monoclinic MgPtO2(OH)2 (space group C2/m) | r²SCAN | magnetic moment per atom: 0.00 μB per atom
rhombohedral Na2Sr4Be5Si5 (space group R3m) | a learned potential, on slabs that it relaxed and DFT didn't | Wulff-averaged surface energy from slabs optimized by a machine learning interatomic potential without DFT relaxation: 0.39 J m-2 | surface area share of the dominant form in the equilibrium morphology (slabs relaxed by ML potential, not DFT): 74 % | Wulff shape flatness (MLIP-relaxed slabs, no DFT relaxation): 5.58 | equilibrium morphology elongation (slabs optimised with an ML potential, not with DFT): 1 | Wulff particle sphericity Ψ (surface slabs relaxed by a machine-learning force field, not DFT): 0.59
W5Re2C7 (space group Amm2) | r²SCAN | G: 308 GPa | elastic modulus (E): 741 GPa
triclinic Hg2(S3)(SO4) (space group P-1) | r²SCAN+rVV10 | G: 12 GPa | elastic modulus (E): 31 GPa
rhombohedral SrCu6HgIn6O14 (space group R-3) | HSE06 | volume per atom: 14.4 Å3/atom
Sr6ThO8 (space group Fm-3m) | r²SCAN | theoretical smallest direct gap: 4.06 eV
LiMgCdGaO4 (space group P2/m) | G0W0@r²SCAN | theoretical Eg,dir − Eg (G0W0, no excitonic effects): 0.25 eV
Mg21Al2O24 (space group C2/m) | r²SCAN | D_calc: 3.60 g/cm3 | cohesive energy Ec: 5.33 eV per atom